MnPbTeO6 (P312) | r2SCAN+rVV10 (remark: not the ground state) | net moment: 0.3 μB/atom
Ga5AlAs5Sb (Cm), antimony-site sulfur, 1/4 substitution | r2SCAN-L (remark: doubtful: it includes the strain energy of another functional's geometry) | substitution energy: -0.4 eV
Ga6AlAs6Sb (R3m), neutral antisite gallium on the arsenic sublattice (site 1 of 6), vs. pure elements, 42 atoms/cell | DFT-HSE06 (remark: doubtful: it includes the strain energy of another functional's geometry) | defect formation energy: 2.3 eV
H-phase Ti2AlN, aluminum-site rhodium, dopant: Rh, 25% | DFT-PBEsol | density of states within about 0.4 eV of the Fermi level: 0.513 states/eV per atom
Mg3PtAu2 (P4/mmm) | DFT-r2SCAN | volume: 17 Å³/atom
Pb2PdCl6 (P21/c), (001) surface, 8.1 Å film | DFT-PBEsol | surface energy: 0.1 J/m2
Cu2CdGeSTe3 (Cm) | DFT-HSE06 | theoretical band gap: 0.9 eV
Ta4Pt4AlIn3 (P-43m) | DFT-r2SCAN | transverse speed of sound in a polycrystal: 2.413 km/s | elastic Debye temperature: 297.9 K